Y6Cu6InGe2 (C2/m)
functional: PET-OMAD-S (machine-learned potential)
bulk elastic modulus: 77 GPa

Sc$_{2}$Pt$_{3}$Sn (P-3m1), (10-10)-oriented surface, 8.0 Å slab
functional: GGA-PBEsol
electronic DOS in a window of about ±0.2 eV centered on the Fermi energy: 0.526 states/eV per atom

RhPd$_{5}$ (Cmmm), (010)-oriented surface, 17.4 Å slab
functional: rMS-RPBEl
remark: doubtful: it includes the strain energy of another functional's geometry
surface energy σ: 1.59 J/m²

In$_{2}$Sb$_{2}$Se$_{3}$Te$_{3}$ (P1)
functional: TM
electronic DOS in a window of about ±0.2 eV centered on the Fermi energy: 0.253 states/eV per atom

RhCoP (P4/nmm), P$_{\mathrm{Co}}^{0}$, 24 atoms per supercell
functional: HSE06
electronic DOS in a window of about ±0.4 eV centered on the Fermi energy: 0.280 states/eV per atom

Ca$_{2}$GaAl$_{2}$ (C2/m)
functional: rMS-RPBEl
electronic DOS in a window of about ±0.4 eV centered on the Fermi energy: 0.423 states/eV per atom

HfZr$_{5}$N$_{5}$ (P-1), Sn$_{\mathrm{Zr}}$ (site 3 of 3), sublattice concentration 1/15
functional: GGA-PBEsol
ΔE$_{sub}$: 5.25 eV

LaNi$_{2}$O$_{4}$ (I4$_{1}$/a), V$_{\mathrm{La}}^{0}$, vs. pure elements, 28 atoms/cell
functional: r²SCAN+rVV10
remark: doubtful: it includes the strain energy of another functional's geometry
formation energy E$_{f}$: 10.82 eV